According to r2SCAN+SOC, ScCuSnS3 in Cmc21, orthorhombic has a calculated lowest direct band-gap energy E_dir of 1.488 eV.